Calculated properties

Within PBEsol, a (0001) thin film of Hf-Ta-Nb compound HfTa2Nb2 (thickness ≈ 10 Å, indices referred to the ordered cell, V substituted for the outermost Ta) is found to have a mean nearest-neighbor separation of 2.632 Å, a distance between the outermost atomic planes of 7.555 Å and a nearest-neighbor distance between a substituted site and the rest of the film of 2.439 Å.

The (110) face of tetragonal ScZrN2 (scandium zirconium nitride) (space group #123) (4.5 Å thick film) was studied in r2SCAN, where its mean nearest-neighbor separation equals 2.193 Å, its distance between the top and bottom atomic planes of the slab equals 2.300 Å and its separation of the closest pair of atoms equals 2.192 Å.

Within r2SCAN, the (001) orthorhombic Ba-Zn-Sn compound BaZnSn2 surface (space group #63) (9.5 Å thick film) is found to have a mean nearest-neighbor separation of 2.885 Å, a distance between the top and bottom atomic planes of the slab of 7.543 Å and a separation of the closest pair of atoms of 2.629 Å.

Within HSE06, the (010) monoclinic CdCu2GeS3Se surface (space group #8) (3.9 Å thick film) is found to have a mean nearest-neighbor separation of 2.258 Å, a distance between the top and bottom atomic planes of the slab of 3.634 Å and a separation of the closest pair of atoms of 2.198 Å.